Simulation summary

## *SiH₄ → *SiH₃ + *H on Mo(110) predosed with chlorine to 5.3 atoms nm⁻², 1.12 nm² cell
rev-vdW-DF2 results
remark: this method missed its lab check on clean surfaces' barriers; the layer rearranges into a higher form than its reference, and a lower one may exist; it may split as it lands
activation energy from the adsorbed reactant: 0.04 eV

## elementary step Ni(CH₂CHCH₂)₂* → Ni(CH₂CHCH₂)* + CH₂CHCH₂* on NiAl(110) with mixed Al/Ni termination
RPBE//rev-vdW-DF2 results
remark: the reactant is unbound in this method, so this means little; the top lies below the separated reactants or products
activation energy from the adsorbed reactant: -0.07 eV